First-principles data

InAl₃Sb₃As (space group P3m1, trigonal), +2% equibiaxial strain in (112̄0)
functional: MS-B86bl
average volume per atom: 30 Å3/atom